Calculated properties

Compound  Symmetry  System  Method  Remark  Strain energy [meV/atom]  Average in-plane stress (σ_xx + σ_yy)/2 (tensile > 0) [GPa]
BiRu₂AsO₆  R3  +1% isotropic strain within the (0001) plane  MACE-MPA-0 (machine-learned potential)  doubtful: it relaxed to a cell whose proportions differ from the given one's by over 8%  1.307  1.680